Simulation summary

| Formula | Case | Functional | Remark | Mean bond length of Sc [Å] | Shortest bond of Sc [Å] | Effective coordination number of Sc | Largest displacement of Sc from its ideal site [Å] | Largest displacement of O from its ideal site [Å] |
|---|---|---|---|---|---|---|---|---|
| perovskite-phase BaTiO3 with La occupying 4 of the Ba sites and Sc occupying 4 of the Ti sites in 8 formula units | one quasi-random supercell, relaxed to zero stress, SG Cc | r2SCAN+rVV10 | not checked against measurements | 2.080 | 2.027 | 5.9 | 0.05 | 0.46 |